DFT results

| Compound | Symmetry | Case | Theory | Surface energy σ [J/m2] |
|---|---|---|---|---|
| Mg₂CdTe₃ | Cc | (331̄) face | r2SCAN+rVV10 | 0.44 |